{"compound": "Zr5FePt2 (100) surface", "space_group": "Pbam, No. 55", "system": "10.7 Å thin film", "method": "HISS", "work function [eV]": 3.02}
{"compound": "MgZn2NiO4", "space_group": "Cmmm", "method": "rigid-ion Morse (force field)", "shear modulus (Hill average) [GPa]": 110.6, "Young's modulus (Hill average) [GPa]": 276.7, "highest zone-centre vibration of the computed cell [cm⁻¹]": 725.2, "energy of mixing from Mg3NiO4 and Zn3NiO4 in the Cmmm structure [meV/atom]": 1.431, "Poisson's ratio (Hill average)": 0.251, "longitudinal speed of sound in a polycrystal [km/s]": 7.285}
{"compound": "Ga2SnTe", "space_group": "I-42d, No. 122", "method": "r2SCAN+D3(BJ)", "remark": "doubtful: it includes the strain energy of another functional's geometry", "formation energy [eV per atom]": -0.17}
{"compound": "SrLa2Ag", "space_group": "P4mm", "system": "Na substituting for Sr, 1 in 8", "method": "DFT (PBEsol)", "density of states within about 0.4 eV of the Fermi level [states/eV per atom]": 1.147}
{"compound": "B4PAs2Sb (010) surface", "space_group": "Cm, No. 8", "system": "6.8 Å thin film", "method": "HISS+SOC", "ionization energy [eV]": 6.03}
{"compound": "Ta6CrRu", "space_group": "I4/mmm, No. 139", "system": "Mn_{Ru} defect, on 1 of 4 sublattice sites", "method": "HSE12s", "density of states within about 0.4 eV of the Fermi level [states/eV per atom]": 0.604}
{"compound": "Cd5ZnS5Te", "space_group": "P3m1", "system": "Ag substituting for Cd (site 3 of 5), 1 in 20", "method": "hybrid DFT (HSE06)", "calculated widest gap near the Fermi level [eV]": 1.190, "calculated gap between filled and empty levels [eV]": 0.000}
{"compound": "Sc5Ru4Pt", "space_group": "P4/mmm", "system": "(101) surface, 12.5 Å film", "method": "DFT (r2SCAN)", "density of states within about 0.2 eV of the Fermi level [states/eV per atom]": 0.683}